## MnP-type nickel monosilicide [Pnma], H interstitial migration, path: the lowest for long-range travel along one line
DFT (r2SCAN) results
remark: not checked against measurements
ΔP_min, lowest principal value of the transition-state elastic dipole tensor less the orientational average of the ground-state one (P > 0 for expansion): -1.4 eV
second-largest eigenvalue of the migration dipole tensor P_sad − ⟨Pgs⟩, ground state averaged over its orientations, positive sign for dilation: 1.1 eV
largest principal value of the saddle-point elastic dipole tensor relative to the orientationally averaged ground-state dipole tensor (positive for lattice expansion): 5.5 eV

## cubic diamond (carbon), Mg interstitial migration, path: the lowest for long-range travel, charge +2
DFT (r2SCAN) results
remark: this method missed its lab check
ΔP_min, lowest principal value of the transition-state elastic dipole tensor less the orientational average of the ground-state one (P > 0 for expansion): -24.2 eV
second-largest eigenvalue of the migration dipole tensor P_sad − ⟨Pgs⟩, ground state averaged over its orientations, positive sign for dilation: 17.8 eV
largest principal value of the saddle-point elastic dipole tensor relative to the orientationally averaged ground-state dipole tensor (positive for lattice expansion): 17.8 eV

## diamond cubic silicon, Zn interstitial migration, path: the lowest for long-range travel, charge 0
DFT (PBEsol) results
remark: the same calculation in r2SCAN missed its lab check
ΔP_min, lowest principal value of the transition-state elastic dipole tensor less the orientational average of the ground-state one (P > 0 for expansion): -9.0 eV
second-largest eigenvalue of the migration dipole tensor P_sad − ⟨Pgs⟩, ground state averaged over its orientations, positive sign for dilation: 6.0 eV
largest principal value of the saddle-point elastic dipole tensor relative to the orientationally averaged ground-state dipole tensor (positive for lattice expansion): 6.0 eV

## bixbyite indium oxide [Ia-3], H interstitial migration, path: the lowest for long-range travel, charge +1
DFT (r2SCAN) results
remark: not checked against measurements
ΔP_min, lowest principal value of the transition-state elastic dipole tensor less the orientational average of the ground-state one (P > 0 for expansion): -1.5 eV
second-largest eigenvalue of the migration dipole tensor P_sad − ⟨Pgs⟩, ground state averaged over its orientations, positive sign for dilation: 1.0 eV
largest principal value of the saddle-point elastic dipole tensor relative to the orientationally averaged ground-state dipole tensor (positive for lattice expansion): 5.1 eV